DFT results

C54 titanium digermanide (311) by DFT-r2SCAN (remark: on (311), O next to Ti, H to Ge and Ti) => H2O dissociation barrier relative to the adsorbed molecule at the r2SCAN level 0.55 eV, transition-state (TS) energy for H2O splitting at the r2SCAN level -0.495 eV
ordered CoGa0.5Al0.5 (110) (#123) by DFT-r2SCAN (remark: on (110), nearest to Al and Co) => H2O dissociation barrier relative to the adsorbed molecule at the r2SCAN level 0.50 eV, ΔE‡_diss from H2O(g) (r²SCAN) 0.18 eV, EFS(H2O dissociation, adjacent fragments, r²SCAN) -0.99 eV, transition-state (TS) energy for H2O splitting at the r2SCAN level 0.177 eV
stumpflite (PtSb), (10-10) face by DFT-r2SCAN (remark: on (10−10), O next to Sb, H to Pt) => H2O dissociation barrier relative to the adsorbed molecule at the r2SCAN level 1.12 eV, ΔE‡_diss from H2O(g) (r²SCAN) 0.92 eV, EFS(H2O dissociation, adjacent fragments, r²SCAN) 0.27 eV, transition-state (TS) energy for H2O splitting at the r2SCAN level 0.924 eV
Cu21Ag19 (P1), (001) surface by DFT-r2SCAN (remark: on the CuAg side of (001), O next to Cu, H to Ag and Cu) => H2O dissociation barrier relative to the adsorbed molecule at the r2SCAN level 1.21 eV, ΔE‡_diss from H2O(g) (r²SCAN) 0.91 eV, transition-state (TS) energy for H2O splitting at the r2SCAN level 0.91 eV
HfCu2 (P6/mmm), (10-11) surface by DFT-r2SCAN (remark: on (10−11), O next to Hf, H to Cu and Hf) => H2O dissociation barrier relative to the adsorbed molecule at the r2SCAN level 0.39 eV, EFS(H2O dissociation, adjacent fragments, r²SCAN) -2.25 eV, transition-state (TS) energy for H2O splitting at the r2SCAN level -0.537 eV
Co2 Fe1 Sn3 (010) (#51) by DFT-r2SCAN (remark: on the FeCo2Sn side of (010), O next to Fe, H to Co and Fe) => H2O dissociation barrier relative to the adsorbed molecule at the r2SCAN level 0.74 eV, ΔE‡_diss from H2O(g) (r²SCAN) 0.43 eV, transition-state (TS) energy for H2O splitting at the r2SCAN level 0.431 eV
Ce1 Fe9 Si4 (110) (#140) by DFT-r2SCAN (remark: on (110), O next to Ce and Fe, H to Fe) => H2O dissociation barrier relative to the adsorbed molecule at the r2SCAN level 0.35 eV, EFS(H2O dissociation, adjacent fragments, r²SCAN) -2.46 eV, transition-state (TS) energy for H2O splitting at the r2SCAN level -0.442 eV
Bi1 Ce1 In2 (111) (#123) by DFT-r2SCAN (remark: on (111), O next to Ce, H to Ce and In) => H2O dissociation barrier relative to the adsorbed molecule at the r2SCAN level 0.81 eV, EFS(H2O dissociation, adjacent fragments, r²SCAN) -1.02 eV, transition-state (TS) energy for H2O splitting at the r2SCAN level -0.057 eV